Simulation summary

Calculations on Al2Au2SSe3 (C2) with DFT-r2SCAN yield a lowest q = 0 optical phonon frequency ν_opt (minus sign if imaginary) of 41.69 cm^-1, a mean clamped-ion dielectric constant of 6.713 and a directionally averaged long-wavelength refractive index of 2.591.